Within HSE06, brownmillerite Sr2In2O5(010) [Ima2] (top layer a half-occupied layer of O, then O, from the bulk band edges) is found to have an electron affinity of 4.12 eV.
The (01-1) surface of C18H10CuN4O4 [P-1] (ending in H (out of CuCONH) over CH, CH (out of C2H), C (out of C2H), N, C, CuCON (out of CuCONH) and C, from the bulk band edges) was studied in r2SCAN+rVV10, where its electron affinity equals 3.89 eV.
Cs2Au2SnS4(011) [Fddd] (top layer Cs, then S, from the bulk band edges) was studied in HSE06, where its electron affinity equals 1.88 eV.
Within HSE06, NaCuZr2F11(010) [P-1] (top layer F, then F, from the bulk band edges) is found to have an electron affinity of 5.41 eV.